First-principles data

When a phosphorus dopant on a sulfur site (site 2 of 3) in a sheet of ordered SnS1.5Te0.5 (1 out of 18) is calculated with r²SCAN+SOC (remark: doubtful), the work function is 5.35 eV.

We ran SevenNet-0 (machine-learned potential) on Fe3PdPt3Ni2 (Cm) and found that its bulk modulus is 195 GPa.